Calculated properties

r2SCAN+rVV10 run on HfNbPtSe6 [P3m1] finished: formation energy from the elements = -0.96 eV/atom
PET-OMat-S (machine-learned potential) run on AuCuSb [F-43m] finished: formation energy from the elements = 0.04 eV/atom
MACE-MPA-0 (machine-learned potential) run on Sc2MnRu2Sn [P-3m1] finished: formation energy from the elements = -0.42 eV/atom
r2SCAN+D3(BJ)-ATM run on ZnSnPAs [R3m] finished: formation energy from the elements = -0.22 eV/atom
PBEsol run on TiCu3 [Pm-3m] finished: formation energy from the elements = 0.12 eV/atom
LDA run on Pt10CuNi [Imm2] (remark: doubtful: it includes the strain energy of another functional's geometry) finished: formation energy from the elements = 0.04 eV/atom
mBEEF run on SrSnTe2 [R-3m] finished: formation energy from the elements = -1.03 eV/atom
PBEsol run on TiZn2 [P-3m1] finished: formation energy from the elements = -0.15 eV/atom
r2SCAN+rVV10 run on Sr4Ta2O9 [P63/m] finished: formation energy from the elements = -3.31 eV/atom
PET-OMAD-S+D3(BJ) (machine-learned potential) run on Ga2CS [P-4m2] finished: formation energy from the elements = -0.19 eV/atom
r2SCAN run on RuLiO3 [Pmmm] finished: formation energy from the elements = -1.23 eV/atom
SevenNet-0+D3(BJ) (machine-learned potential) run on CaCdF2Cl2 [P2/m] finished: formation energy from the elements = -2.50 eV/atom
HSE06 run on YScCu2Ga2 [P-3m1] finished: formation energy from the elements = -0.58 eV/atom
HSE06 run on LaCu4Pd [F-43m] finished: formation energy from the elements = -0.33 eV/atom
LDA run on TaVSn2 [I4mm] finished: formation energy from the elements = 0.03 eV/atom
PBEsol run on SrIrRhO6 [P312] finished: formation energy from the elements = -1.31 eV/atom